First-principles data

| formula | system | functional | remark | result |
|---|---|---|---|---|
| gas-phase reaction WO2I2 → WOI2 + O | - | CCSD(T)//PBE0-D3(BJ) | not checked against measurements | enthalpy of bond dissociation at 298 K 675.4 kJ/mol |
| polar orthorhombic (Pca21) ZrO2 with Gd on 6.25% of the cation sites and F on 3.12% of the anion sites | stress-free, one quasi-random Zr30Gd2O62F2 cell, uniform polarization reversal with the polar and spacer layers swapping roles | r2SCAN+rVV10 | 4f levels left out | transition-state volume per cation 34.55 Å³; theoretical band gap (at the transition state) 4.6 eV |
| the Ni vacancy on Al-terminated D513 Ni2Al3(10-10) | ideal cut, lowest-energy termination | PBEsol + transition-state theory with r2SCAN vibrations | the same calculation in r2SCAN missed its lab check on pure metals' adatoms; its lowest form is Al vacancy plus Al on Ni's site; a lower path may exist | log10 of the surface-defect hopping diffusivity in cm²/s at 300 °C, parallel to [010] -20.6; common logarithm of the surface mass-transport product δD (cm³/s) for diffusion along [010] in stoichiometric material at 100 °C -41.3; common logarithm of the surface mass-transport product δD (cm³/s) for diffusion along [010] in stoichiometric material at 300 °C -29.7; common logarithm of the surface mass-transport product δD (cm³/s) for diffusion along [010] in stoichiometric material at 400 °C -26.5 |
| V_O with 2 added H near the a-SiO<sub>2</sub>/a-InGaZnO<sub>4</sub> interface | 3.3 Å into the amorphous InGaZnO4 from interface 1 | r2SCAN meta-GGA | one site in one model; includes a wider rearrangement of the stack; a lower structure may be missing; the passivant doesn't stay bonded at the defect; an unsure charge correction; not checked against measurements | ΔE<sub>pass</sub> relative to H<sub>2</sub> molecules, E<sub>F</sub> at mid-gap of a-InGaZnO<sub>4</sub> (negative = exothermic) -2.46 eV |
| amorphous In-Ga-Zn oxide (In:Ga:Zn = 3:1:2) | O atom (bonded to 3 In and 1 Zn; 3.11 Å from the defect) at an O vacancy holding one H (charge -1; as H on metal; the missing O was bonded to 2 In and 2 Zn; nearest metals In at 1.3 Å, In at 1.7 Å, In at 2.8 Å, Zn at 3.8 Å and Ga at 3.8 Å) | HSE06 on r2SCAN geometries | such values missed their lab check; a learned potential made the glass; metals trap two of the electrons, and in HSE06 such forms are almost never as stable as charge +1; the sign means little, as η is near 1 | ¹⁷O quadrupolar coupling constant C_Q 1.82 MHz |
| m-HfO<sub>2</sub> | substitutional lanthanum impurity at the hafnium site (La<sub>Hf</sub>), charge -1, atom: O with 2 Hf at 1.97 to 2.07 Å and 1 La at 2.26 Å, 2.3 Å from the defect | HSE06 ΔSCF on r2SCAN geometries | such values missed their lab check | ΔE<sub>B</sub>(O 1s) relative to the same site in the perfect lattice -0.63 eV; O 1s BE shift referenced to the mean over O sites in the pristine host -0.89 eV |
| gas-phase reaction Ni(EtCp)2 + H2 → Ni(EtCp)H + EtCpH | - | r2SCAN-D4//PBE0-D3(BJ) | not checked against measurements | molar enthalpy of reaction, Δ_rH_m, at 298 K 163.4 kJ/mol |
| wurtzite GaN alloyed with Ca and Si at 8.33% and 8.33% of the cation sites, respectively | (0001) film at -2% biaxial strain, one quasi-random Ga40Ca4Si4N48 cell | r2SCAN meta-GGA | not checked against measurements | cell parameter a 3.144 angstrom; c-axis length 5.284 angstrom |
| MoS<sub>2</sub>/WS<sub>2</sub>/WS<sub>2</sub> van der Waals heterostructure (bottom/middle/top) in the AbA/BaB/AcA configuration | sites lettered from the bottom, anions in capitals, strained to a common lattice | rev-vdW-DF2 | not checked against measurements | valence band maximum with respect to the top-surface vacuum level -5.501 eV; CBM energy referenced to the top-surface vacuum level -4.457 eV |
| transition state for the gas-phase ligand-exchange reaction SiHCl<sub>3</sub> + Al(C<sub>2</sub>H<sub>5</sub>)<sub>3</sub> → SiCl<sub>3</sub>CH<sub>2</sub>CH<sub>3</sub> + AlH(C<sub>2</sub>H<sub>5</sub>)<sub>2</sub> | singlet path | ωB97X-D3(BJ) | - | imag. freq. (abs. value) 58 1/cm; r_Si–Al (extra reactant–reactant bond) 2.53 angstrom; bond order (Mayer) of the additional Si···Al bonding interaction between the reactants 0.34; net charge of the first reactant fragment from Hirshfeld population analysis -0.17 e |
| reaction acac* → CH3C(CH)O* + CH3CO* on Mo(110) | acac: acetylacetonate | optB88-vdW//rev-vdW-DF2 | not checked against measurements | ΔE of reaction with adsorbates at infinite separation -0.31 eV |
| bare TiN(100) slab | tetrakis(dimethylamido)hafnium adsorbed on a full inhibitor layer of butylphosphonic acid (bound by BuPO3H2 → PC4H10O3* + ½ H2; 5.6 per nm²), 1.78 nm² cell | r2SCAN+rVV10 | not checked against measurements; its electronic state is in doubt | ΔE<sub>ads</sub> for the molecularly adsorbed state (negative = stable) -0.56 eV |
| w-AlN:B with B at 16.7% of cation sites | (0001) film at +2% biaxial strain, one quasi-random Al40B8N48 cell, single domain | r2SCAN+rVV10 | this method missed its lab check | piezoelectric charge constant d<sub>33</sub>,f of a clamped film, perpendicular to the film plane 5.15 pm/V |
| amorphous In-Ga-Zn-O (In:Ga:Zn = 1:3:2) | O atom (bonded to 2 Ga and 1 Zn at 1.83 to 2.00 Å), defect-free, quenched sample 1 | r2SCAN with semicore states | such values missed their lab check; a learned potential made the glass | ¹⁷O quadrupolar coupling constant C_Q -6.33 MHz |
| SiH<sub>2</sub>Br<sub>2</sub>* → SiHBr<sub>2</sub>* + H* on the Si-terminated (10-11) surface of hexagonal MoSi<sub>2</sub> | - | RPBE//rev-vdW-DF2 | the saddle is mainly another motion than the bond's breaking; further bonds break past the saddle | apparent activation barrier, referenced to the gas-phase reactant 0.56 eV |
| bare Au(111) substrate | ordered monolayer of the carboxylic acid C9H18O2 (R-COOH → RCOO* + ½ H2, R = octyl), 5.49 molecules per nm², 2 per cell | optB88-vdW on rev-vdW-DF2 geometries | this kind of calculation missed its lab check; such changes were mostly too negative; noisy by about 0.05 eV; without the herringbone reconstruction | work function shift ΔΦ on coating -0.96 eV |